PBEsol on HSE06 geometries gives a Be dopant on a Si site (BeSi) in 4H-SiC (4H polytype, charge -1, spin 1/2, on the hexagonal site of Si, about Cs symmetry, nucleus: Si with 4 C at 1.86 to 1.90 Å, 1.86 Å from the atom with the most spin) (remark: the isotropic part lacks core polarization) an isotropic ²⁹Si hyperfine coupling a of 16.6 MHz and an axial ²⁹Si hyperfine coupling b (A∥ = a + 2b) of 0.12 MHz.

HSE06 predicts that Ga on Si's site next to interstitial Ni in diamond cubic Si [Fd-3m] (charge 0, spin 1/2, about Cs symmetry, nucleus: Si with 4 Si at 2.34 to 2.46 Å and 1 Ni at 2.36 Å, 2.36 Å from the atom with the most spin, mean of 2 alike) (remark: the isotropic part lacks core polarization) has an isotropic ²⁹Si hyperfine coupling a of 15.9 MHz and an axial ²⁹Si hyperfine coupling b (A∥ = a + 2b) of 1.36 MHz.

PBEsol on HSE06 geometries predicts that the Si–Si complex (SiB–SiB) in h-BN (at the measured lattice, charge +1, spin 1/2, about C1 symmetry, nucleus: Si with 4 N at 1.65 to 1.93 Å, part of the defect, 2.81 Å from the atom with the most spin) (remark: the isotropic part lacks core polarization) has an isotropic ²⁹Si hyperfine coupling a of 2.06 MHz and an axial ²⁹Si hyperfine coupling b (A∥ = a + 2b) of -0.88 MHz.

DD-PBE0 on HSE06 geometries gives the Hf–vacancy complex (HfSi–VN) in beta-Si3N4 (charge -2, spin 1/2, on the N site with 3 Si at a mean 1.74 Å, about Cs symmetry, nucleus: Si with 4 N at 1.68 to 1.75 Å, 3.29 Å from the atom with the most spin) (remark: the isotropic part lacks core polarization) an isotropic ²⁹Si hyperfine coupling a of -39.5 MHz and an axial ²⁹Si hyperfine coupling b (A∥ = a + 2b) of -1.78 MHz.

PBEsol on HSE06 geometries predicts that a Sc dopant on a Si site (ScSi) in sinoite (Si2N2O) (charge +1, spin 1, about C1 symmetry, nucleus: Si with 1 O at 1.61 Å and 3 N at 1.71 to 1.76 Å, 1.76 Å from the atom with the most spin) (remark: the isotropic part lacks core polarization) has an isotropic ²⁹Si hyperfine coupling a of 7.15 MHz and an axial ²⁹Si hyperfine coupling b (A∥ = a + 2b) of -0.23 MHz.

r²SCAN on HSE06 geometries gives a Nb dopant on a Si site (NbSi) in zinc-blende SiGe (an ordered alloy, charge 0, spin 1/2, about D2d symmetry, nucleus: Si with 4 Ge at 2.39 to 2.40 Å, 3.97 Å from the atom with the most spin, mean of 8 alike) (remark: the isotropic part lacks core polarization) an isotropic ²⁹Si hyperfine coupling a of -31.3 MHz and an axial ²⁹Si hyperfine coupling b (A∥ = a + 2b) of -1.26 MHz.

HSE06 gives Mg on Si's site next to Mg on Si's site in alpha-quartz SiO2 [P3221] (charge -1, spin 1/2, about C1 symmetry, nucleus: Si with 4 O at 1.56 to 1.64 Å, 3.88 Å from the atom with the most spin) (remark: the isotropic part lacks core polarization) an isotropic ²⁹Si hyperfine coupling a of -2.57 MHz and an axial ²⁹Si hyperfine coupling b (A∥ = a + 2b) of -0.59 MHz.

HSE06 predicts that the Si–H complex (Si(In)–H(i)) in ZB InP (charge +1, spin 1/2, about C3v symmetry, nucleus: Si with 1 H at 1.75 Å and 3 P at 2.27 Å, part of the defect, 3.33 Å from the atom with the most spin) (remark: this charge is never the stable one; the isotropic part lacks core polarization) has an isotropic ²⁹Si hyperfine coupling a of -382 MHz and an axial ²⁹Si hyperfine coupling b (A∥ = a + 2b) of -44.7 MHz.